a single Al adatom on monolayer MoS2 under 1.5% of biaxial tension by r2SCAN+rVV10 (remark: may depend on the cell and k-mesh) => minimum adatom–S distance at the TS of the lowest-barrier hop 2.53 Å, vertical distance above the clean surface's outermost atom at the saddle of the minimum-barrier hop 1.90 Å, atoms-in-molecules (AIM) charge at the saddle point of the minimum-barrier hop 0.96 e, absolute Hirshfeld spin moment of the adatom at the saddle point of the easiest hop 0.01 Bohr magnetons